Simulation summary

Calculations on CoPd2NiSi4 (Pm) with LDA yield a DOS within ~0.4 eV of EF of 0.291 states/eV per atom.